Calculated properties

| Formula | Space group | Case | Functional | Result |
|---|---|---|---|---|
| InGa4P4Sb | R3m | +6.75% shear strain between [11-20] and [1-100] | SG4 | elastic strain energy 12.92 meV atom⁻¹; σ$_{shear}$ 2.670 GPa |
| ScInSb$_{2}$S$_{6}$ | R3m | -3% isotropic strain within the (0001) plane | rVV10 | elastic strain energy 16.72 meV atom⁻¹; ⟨σ$_{∥}$⟩ (tension positive) -3.871 GPa |
| B3 beryllium monosulfide | - | (110) in-plane biaxial strain of +1.5%, no out-of-plane cell relaxation | DFT-PBEsol | elastic strain energy 4.249 meV atom⁻¹; ⟨σ$_{∥}$⟩ (tension positive) 3.455 GPa |
| Al4Se3S3 | Cm | +0.5% uniaxial strain along [001] | r2SCAN+D3(BJ) | elastic strain energy 0.183 meV atom⁻¹; tension-positive uniaxial stress 0.546 GPa |